Calculated properties

compound	space group	functional	spin magnetisation [T]
ZrFe$_4$Al$_8$	I4/mmm	r2SCAN + SOC	0.41
HfCo$_4$Ag	F$\bar{4}$3m	r2SCAN + SOC	0.87
Fe2IrGe	F-43m	r2SCAN + SOC	1.27
TaCrMnGa	F-43m	r2SCAN + SOC	0.64
Fe$_2$Co$_3$Al	Cmmm	r2SCAN + SOC	1.70
CoMnTe	F-43m	r2SCAN + SOC	0.93
YFe$_4$Al$_8$	I4/mmm	r2SCAN + SOC	0.43
Ti$_6$CrGa$_5$	Immm	r2SCAN + SOC	0.10